{"compound": "Si(111) with a monolayer of H (one on each outermost Si atom)", "system": "etch step (*Si)3SiH + I(g) → (*Si)3Si• + HI(g) (I• taking H), 1.15 nm² surface cell", "method": "r2SCAN+rVV10", "remark": "this method missed its lab check on barriers; semilocal DFT tends to lower or remove radicals' barriers; the saddle may be that of another motion", "activation barrier (from the adsorbed state) [eV]": 0.39, "overall barrier (largest rise from any state to a later one, desorption included) [eV]": 0.57}
{"compound": "CoSi", "space_group": "P213", "system": "Ta on Si's site", "method": "RPBE + defect scattering theory", "remark": "not checked against measurements; only the initial slope, as a whole at.% may add far less; may not be converged with the cell's size", "residual resistivity in the dilute limit [μΩ cm per at.%]": 70.3}